DD-r²SCAN run on monoclinic ZrO₂, Ba at the Zr position, net spin moment: 2 μB for charge +2, 1 μB for charge +1 (remark: the same atoms are lower as another defect; from an extrapolated curve; such barriers missed their lab check, and real ones can be far lower) finished: classical capture barrier from the configuration-coordinate curves (electron capture at charge +2) = 2.01 eV
r²SCAN on HSE06 geometries run on wurtzite AlN (space group P6₃mc), Fe at the Al position, charge 0, spin 5/2, about C3v symmetry, nucleus: Fe with 4 N at 1.95 to 1.97 Å, part of the defect and with the most spin (remark: transition-metal guests' couplings missed their lab check; the orbital term is left out, and may be large) finished: isotropic ⁵⁷Fe hyperfine coupling a = -10.8 MHz, axial ⁵⁷Fe hyperfine coupling b (A∥ = a + 2b) = 0.05 MHz
optB88-vdW//rev-vdW-DF2 run on HCOOH adsorbed on the (110) face of molybdenum already covered with 2.3 cyclopentadienyl ligands per square nanometer, in-plane cell area 1.75 nm² (remark: the same calculation in rev-vdW-DF2 missed its lab check on clean surfaces; the clean surface's cell may differ in width) finished: change in adsorption energy from the clean surface (positive if weaker) = 0.00 eV
HSE06-D3(BJ)//r²SCAN+rVV10 run on (0001) surface of β-Si₃N₄ covered by 6.0 NH₂ and 6.0 NH per nm², reaction N-H* + Fe(iPr-amd)2 → N-Fe(iPr-amd)* + HiPr-amd (first ligand exchange; iPr-amd = N,N'-diisopropylacetamidinato), A = 1.50 nm² per surface cell (remark: r2SCAN+rVV10 missed its lab check on barriers) finished: activation barrier (from the adsorbed state) = 0.55 eV, transition-state energy (relative to the separated reactants) = -0.47 eV, reverse barrier (from an intermediate) = 0.19 eV, overall barrier (largest rise from any state to a later one, desorption included) = 1.19 eV
HISS run on oxygen vacancy with 2 incorporated hydrogen atoms near the interface of amorphous HfO₂ on amorphous Al₂O₃, 0.1 Å into the a-Al₂O₃ from interface 1 (remark: one site in one model; a metastable level in HSE06; the passivant doesn't stay bonded at the defect; a nearby site is lower; a lower state of another sort isn't counted; the same calculation in HSE06 missed its lab check) finished: transition level above valence band of amorphous HfO2 (+3/+2) = 1.16 eV
DFT-r2SCAN run on C-type Y₂O₃, Zn at the Y position, Y site with O coordination number 6 and average bond distance 2.28 Å, supercell moment 0 μB for charge -1, 1 μB for charge -2 (remark: it has rearranged away from the named sites; one charge is never the lowest (negative U); one charge would lose its carrier to a band; the host also self-traps holes; such energies were too low in their lab check) finished: vertical emission energy if radiative (hole capture at charge -2) = 3.07 eV
harmonic transition-state theory on rev-vdW-DF2 run on the reaction Ru(C6H6)(tmm)* → Ru(cyclo[CCHCHCHCHCH])(tmm)* + H* on Ru(0001) precovered with 3.1 tmm per nm², 1.59 nm² cell, tmm: trimethylenemethane (remark: this method missed its lab check on clean surfaces' barriers; the barrier may be too high, as the path starts above the reactants' lowest state; may be too fast, as any rise to the separated fragments isn't counted) finished: log10 of the forward rate constant in s⁻¹ (200 °C) = -5.7, log10 of the forward rate constant in s⁻¹ (300 °C) = -2.6, log10 of the forward rate constant in s⁻¹ (400 °C) = -0.4, log10 of the reaction probability per collision from the gas (300 °C, if the layer doesn't block it) = -15.2
DFT-PBEsol run on bare h-La₂O₃(0001), band of the La-O stretch of O bonded to La and Mo (mixed with the antisymmetric La-O stretch of O bonded to three La and Mo; the lower in wavenumber of 2 such; 2 modes per cell) at the reacting site after the step MoO2Cl2 → MoO2Cl* + Cl*, in-plane cell area of 1.2 nm² (remark: not checked against measurements; the product may have lower forms; rough, from few k-points) finished: infrared intensity (per cell, summed over both in-plane directions) = 22 km/mol
r²SCAN+rVV10 on rev-vdW-DF2 geometries run on bare CoSi2(111), ending in a Si-Co-Si trilayer, ordered monolayer of the amine C4H11N (R-NH2 → RNH2*, R = butyl), 5.47 molecules per nm², 2 per cell (remark: this kind of calculation missed its lab check; such changes were mostly too negative; not every molecule is bonded to the surface) finished: change in work function on coating = -2.88 eV
r²SCAN-D4//ωB97X-D3(BJ) run on the gas-phase ion-pair formation e⁻ + Ni(OH)(dmap) → Ni(OH)⁻ + dmap⁺ (rearranged) + e⁻, dmap: 1-dimethylamino-2-propoxo (remark: not checked against measurements; a ground state's spin is unsure) finished: thermochemical threshold energy at 0 K = 7.92 eV
DFT-HSE06 run on Ga1 In1 O4 Zn1 (space group P2/m), complex formed by Li at the Zn position and Li at the Zn position, Ga and Zn ordered in rows, charge -1, spin 1/2, about Cs symmetry, nucleus: O with 1 Li at 1.95 Å and 3 In at 2.12 to 2.14 Å, 2.87 Å from the atom with the most spin, mean of 2 alike finished: net p spin on the atom (in its PAW sphere) = 0.018 electrons
r²SCAN+rVV10 run on Si(100)-(2×1) with 0.5 ML OH and 0.5 ML H (one of each on every dimer, OH all on one side of the row), band of the Si-H stretch of SiH bonded to three Si (one mode per cell) at the reacting site before the step O-H* + O-HfCl3* → (O)2HfCl2* + HCl (earlier: HfCl4 binds at O-H and loses Cl as HCl), in-plane cell area of 1.2 nm² finished: harmonic wavenumber = 2186 cm-1, anharmonic wavenumber (Morse estimate) = 2108 cm-1, harmonic wavenumber with D in place of H = 1573 cm-1
DD-PBE0 on HSE06 geometries run on zincblende GaAs (space group F4̄3m), complex formed by Be at the Ga position and an As-site vacancy, charge +1, spin 1/2, about Cs symmetry, nucleus: Be with 3 As at 2.20 to 2.21 Å, part of the defect, 4.4 Å from the atom with the most spin (remark: this charge is never the stable one) finished: isotropic ⁹Be hyperfine coupling a = -1.22 MHz, axial ⁹Be hyperfine coupling b (A∥ = a + 2b) = -0.26 MHz, quadrupole coupling eQVzz/h of ⁹Be = 1.66 MHz, net spin on the atom (in its Voronoi cell) = 0.037 electrons
harmonic transition-state theory on rev-vdW-DF2 run on reaction Ir(C2H4)2(acac)* → Ir(C2H4)2* + acac* on Ir(111) precovered with 2.5 acac per nm², 1.61 nm² cell, acac: acetylacetonate (remark: this method missed its lab check on clean surfaces' barriers; the barrier may be far too high, as the path may not begin at the reactant's lowest pose; may be too fast, as any rise to the separated fragments isn't counted) finished: log10 of the forward rate constant in s⁻¹ (200 °C) = -5.5, log10 of the forward rate constant in s⁻¹ (300 °C) = -2.9, log10 of the forward rate constant in s⁻¹ (400 °C) = -1.1, log10 of the reaction probability per collision from the gas (300 °C, if the layer doesn't block it) = -13.7
RPBE//rev-vdW-DF2 run on SiH2 adsorbed on Si-terminated Mo3Si(110) precovered with 4.4 Cl per nm², 1.35 nm² cell (remark: the same calculation in rev-vdW-DF2 missed its lab check on clean surfaces) finished: formation energy (against SiH4(g) and H2(g)) = -0.75 eV, change in adsorption energy from the clean surface (positive if weaker) = -0.15 eV
harmonic transition-state theory on optB88-vdW//rev-vdW-DF2 run on the reaction NH3* + Br* → NH2* + HBr* on Sc/Si-terminated ScSi(010) (axes c < a < b) (remark: the same calculation in rev-vdW-DF2 missed its lab check on barriers; a lower minimum lies just before the saddle) finished: log10 of the forward rate constant in s⁻¹ (200 °C, per site at unit coverages) = -12.9, log10 of the forward rate constant in s⁻¹ (300 °C, per site at unit coverages) = -8.5, log10 of the forward rate constant in s⁻¹ (400 °C, per site at unit coverages) = -5.4